DFT results

1. wurtzite GaN in P63mc, Al on Ga's site next to Li on Ga's site, net spin 2 μB at charge 0 and 1 μB at charge -1: HSE06 (remark: such energies were too low in their lab check) vertical emission energy if radiative (electron capture at charge 0) 1.96 eV, vertical photoionization energy (hole release from charge 0) 1.26 eV